Simulation summary

Within r2SCAN + T-matrix and Boltzmann transport, carbon-site oxygen in 4H-SiC in P6_3mc (4H phase, defect on the C h site, charge state +1, 1 unpaired spin, without free-carrier scattering, orientationally averaged) (remark: this method missed its lab check on dopants that give free carriers; the defect's scattering is probably a little low; leaves out scattering by the defect's spin or reorientation; rough, as it's largely extrapolated to long waves) is found to have a lattice thermal conductivity at 300 K (1e21 defects/cm³) of 88.3 W/(m K).